The point defect Si_C in 3C-carborundum (#216) (3C polytype, charge +1, spin 1/2, about Cs symmetry, nucleus: Si with 3 C at 1.87 to 1.88 Å and 1 Si at 2.16 Å, 2.16 Å from the atom with the most spin) was studied in HSE06, where its Voronoi spin population of the atom equals 0.008 electrons, its spin-up minus spin-down s occupation in the atom's PAW sphere equals -0.001 electrons, its local p-channel spin population (PAW-sphere projection) equals 0.001 electrons and its d-orbital spin population in the atom's PAW sphere equals 0.004 electrons. Lu on Hf's site next to Ti on Hf's site in monoclinic HfO2 (P21/c) (charge 0, spin 1/2, about C1 symmetry, nucleus: Ti with 7 O at 1.82 to 2.24 Å, part of the defect, 2.08 Å from the atom with the most spin) was studied in r2SCAN on HSE06 geometries, where its Voronoi spin population of the atom equals -0.033 electrons. Al on Si's site next to Se on Si's site in diamond cubic Si (Fd-3m) (charge 0, spin 1/2, about C3v symmetry, nucleus: Si with 4 Si at 2.35 to 2.36 Å, 5.83 Å from the atom with the most spin, mean of 3 alike) was studied in HSE06 (remark: probably depends on the cell's size), where its Voronoi spin population of the atom equals 0.004 electrons, its spin-up minus spin-down s occupation in the atom's PAW sphere equals 0.002 electrons and its local p-channel spin population (PAW-sphere projection) equals 0.001 electrons.